Computed values

We ran PET-OMat-S (machine-learned potential) on AgF (space group P6_3/mmc) and found that its lowest optical phonon at the zone centre (negative if imaginary) is 49.29 cm⁻¹. When Nb5Ta (space group C2/m) is calculated with r2SCAN, the lowest optical phonon at the zone centre (negative if imaginary) is 98.58 cm⁻¹. When CdAuNiSr (space group R3m) is calculated with HSE12, the lowest optical phonon at the zone centre (negative if imaginary) is 67.87 cm⁻¹. We ran HSE06 on NbTaWMo (space group Pmmm) and found that its lowest optical phonon at the zone centre (negative if imaginary) is 155.5 cm⁻¹. When 1T-HfSe2 (-1.5% axial strain in the [11-20] direction) is calculated with rev-vdW-DF2, the lowest optical phonon at the zone centre (negative if imaginary) is 93.11 cm⁻¹, the mean lattice thermal conductivity at 300 K is 7.656 W/(m K), the lattice thermal conductivity across the c axis at 300 K is 10.39 W/(m K), the lattice thermal conductivity along the c axis at 300 K is 2.179 W/(m K) and the mean lattice thermal conductivity at 300 K with a single isotope of each element is 7.737 W/(m K). We ran HSE06 on Y2Se3 (space group P-3m1) and found that its lowest optical phonon at the zone centre (negative if imaginary) is 74.58 cm⁻¹. When SiC (space group P42/mnm) (-3% uniaxial strain along [100]) is calculated with PBEsol, the lowest optical phonon at the zone centre (negative if imaginary) is 137.5 cm⁻¹, the mean lattice thermal conductivity at 300 K is 408.1 W/(m K), the lattice thermal conductivity across the c axis at 300 K is 350.1 W/(m K), the lattice thermal conductivity along the c axis at 300 K is 523.9 W/(m K) and the mean lattice thermal conductivity at 300 K with a single isotope of each element is 447.6 W/(m K). Measurements on unstrained SiC (6H, P63mc) find a thermal conductivity of 490 W/(m K) (298 K), a thermal conductivity of 490 W/(m K) (single crystal, in the basal plane, 300 K, high purity) and a thermal conductivity of 273 W/(m K) (single crystal, along c, 300 K, semi-insulating). We ran PET-MAD-S 1.6 (machine-learned potential) on RhRuSrAs2 (space group I-4m2) and found that its lowest optical phonon at the zone centre (negative if imaginary) is 86.94 cm⁻¹. When CdZn2S2Se (space group C222) is calculated with PBEsol, the lowest optical phonon at the zone centre (negative if imaginary) is 27.65 cm⁻¹. When Ga3BP4 (space group P-4m2) (biaxial ε_∥ = +1.5%, (001) plane) is calculated with GFN1-xTB (tight binding), the lowest optical phonon at the zone centre (negative if imaginary) is 74.14 cm⁻¹. We ran PET-OMat-S (machine-learned potential) on Zn4SSeTe2 (space group R3m) and found that its lowest optical phonon at the zone centre (negative if imaginary) is 35.15 cm⁻¹, its mean lattice thermal conductivity at 300 K is 6.131 W/(m K), its lattice thermal conductivity across the c axis at 300 K is 6.564 W/(m K) and its mean lattice thermal conductivity at 300 K with a single isotope of each element is 6.294 W/(m K). We ran r2SCAN on PtW2 (space group I4/mcm) (at the lattice parameters of W2Co) and found that its lowest optical phonon at the zone centre (negative if imaginary) is 93.29 cm⁻¹.